* N₂OTiZr in Cc, neutral N vacancy defect (site 1 of 2), 30-atom supercell: PBE net spin moment of the cell 0.996 μB, largest spin moment on one atom 0.224 μB
* HfTiO4 in P21212, neutral Hf vacancy, 24-atom cell: SCAN net spin moment of the cell 4 μB, largest spin moment on one atom 0.642 μB